DFT results

CsRb₂Na₁₅As₆ in P31m by r2SCAN => median optical transition energy 2.901 eV, enthalpy of mixing ΔH_mix from the P3m1 end members RbNa₅As₂ and CsNa₅As₂ 1.820 meV/atom
wurtzite AlN in P63mc by PBE0 => median optical transition energy 11.34 eV
In₅P₃S₃ in Pmm2 by TM => median optical transition energy 4.551 eV
CdGeAsP in I2₁2₁2₁ by HSE06 => median optical transition energy 4.165 eV
Bi2YInO6 in Pc by PBEsol => median optical transition energy 5.952 eV, enthalpy of mixing ΔH_mix from the Pna21 end members BiInO₃ and BiYO₃ 4.355 meV/atom
VSe₂H in R3m by r2SCAN+D3(BJ) => median optical transition energy 3.429 eV
SrYCuSTe₂ in Cmcm by B3LYP => median optical transition energy 5.762 eV
Cd₂TiO₄ in P4₃22 by PBEsol => median optical transition energy 5.522 eV
Sn2Ge3STe4 in Cm by SOGGA => median optical transition energy 1.841 eV
K₂LiAgTiS₄ in P1 by M11 => median optical transition energy 11.96 eV
Cu2ZnTiS4 in Pmn21 by M05-2X => median optical transition energy 8.668 eV
copper(I) tetracyanoborate (CuBC₄N₄) in P-43m by PBEsol => median optical transition energy 7.080 eV